Computed values

r2SCAN ΔSCF on r2SCAN+rVV10 geometries run on α-cristobalite SiO2(101) with 4.9 single silanols per nm², C atom (in a molecule with no bond to the surface; bonded to 3 H and S) of intact adsorbed MeSO3H, coverage 0.61 per nm² (remark: not checked against measurements) finished: C 1s CLS (ref.: C bonded to 3 H and S in MeSO3H gas) = -0.85 eV, initial-state part of the C 1s shift (relative to C bonded to 3 H and S in gaseous MeSO3H) = -0.04 eV, final-state (screening) part of the C 1s shift (relative to C bonded to 3 H and S in gaseous MeSO3H) = -0.81 eV
r2SCAN ΔSCF on r2SCAN+rVV10 geometries run on hydroxylated monoclinic HfO2(-111), with 2.3 terminal OH and 2.3 bridging OH per nm², C atom (bonded to 3 H and C; one of 2 alike) of intact adsorbed AlMe2(OiPr), coverage 0.76 per nm² (remark: not checked against measurements) finished: carbon 1s core-electron binding energy shift (ΔCEBE) relative to C bonded to 3 H and one C in gaseous (CH3)2AlOCH(CH3)2 = -0.93 eV, initial-state part of the C 1s shift (relative to C bonded to 3 H and C in gaseous AlMe2(OiPr)) = 0.18 eV, final-state (screening) part of the C 1s shift (relative to C bonded to 3 H and C in gaseous AlMe2(OiPr)) = -1.11 eV